Simulation summary

Crystal  Symmetry  Functional  p-type doping limit above the VBM [eV]  n-type doping limit below the conduction band minimum [eV]
ZnTa2O6  Pbcn  the study of doping limits (r²SCAN, against HSE06's band edges)  2.06  0.81